DFT results

At the r2SCAN-D4//ωB97X-D3(BJ) level, the gas-phase dissociative electron attachment e⁻ + F3NO → NF3⁻ (much stretched) + O (remark: not checked against measurements) shows a 0 K thermochemical limit for the reaction of 1.85 eV.